Calculated properties

Zinc-site magnesium in ZnTe (electrically neutral) was studied in HSE06, where its distance from Mg to Te (the 4 nearest Te) equals 2.75 Å and its stretching force constant between Mg and Te (the 4 nearest Te) equals 3.7 eV/Å².